DFT results

Calculations on Nb8C4Cl7 (space group P3m1) with r2SCAN+rVV10 yield a volumetric mass density of 5.26 g/cm^3, a cohesive energy of the solid of 6.10 eV atom⁻¹ and a N(E<sub>F</sub>) of 0.207 per eV per atom.
With DFT (r2SCAN), we obtain for FeTi<sub>2</sub>Si<sub>2</sub> (space group C2/m, #12) an E<sub>f</sub> of -0.6 eV atom⁻¹.
With r2SCAN+rVV10, we obtain for HgAl2GeAs4 (space group Pmn2_1, no. 31) an E<sub>f</sub> of -0.3 eV atom⁻¹.
Calculations on W<sub>2</sub>Ta<sub>4</sub>Hf<sub>26</sub>C<sub>19</sub>N<sub>13</sub> (space group P4/mmm, #123) with DFT (r2SCAN) yield a volumetric mass density of 13.47 g/cm^3, a cohesive energy of the solid of 7.91 eV atom⁻¹ and a N(E<sub>F</sub>) of 0.297 per eV per atom.
With DFT (r2SCAN), we obtain for the (0001) surface of Li3Ti3Ta5Co8Si8 (space group R3m) (no spin) (remark: may be polar) a surface energy per unit area of 2.0 J/m2.
With hybrid DFT (HSE06), we obtain for LuSc2P3 (space group P-3m1, no. 164) a calculated energy band gap of 0.0 eV.
With DFT (r2SCAN), we obtain for Ba<sub>8</sub>O<sub>15</sub> (space group C2/m, #12) an elastic shear modulus of 39 GPa and a Young's modulus of elasticity of 100 GPa.
With r2SCANh, we obtain for ordered Rb<sub>0.5</sub>Li<sub>0.5</sub>O (space group C2/m, #12) a total magnetic moment per atom of 0.0 μB per atom.
With r2SCAN+rVV10, we obtain for Sn<sub>4</sub>In<sub>7</sub>Zn<sub>4</sub>MoSb<sub>16</sub> (space group P-4, #81) an elastic shear modulus of 18 GPa and a Young's modulus of elasticity of 49 GPa.
With r2SCAN+rVV10, we obtain for Cr<sub>3</sub>Sc<sub>2</sub>O<sub>12</sub> (space group Fmm2, #42) a volumetric mass density of 3.24 g/cm^3 and a cohesive energy of the solid of 5.55 eV atom⁻¹.
With DFT (r2SCAN), we obtain for CsBaBiTeO6 (space group F-43m) a total magnetic moment per atom of 0.0 μB per atom.
Calculations on Sr3Al3Ge2SbO14 (space group P321) with hybrid DFT (HSE06) yield a calculated energy band gap of 5.5 eV.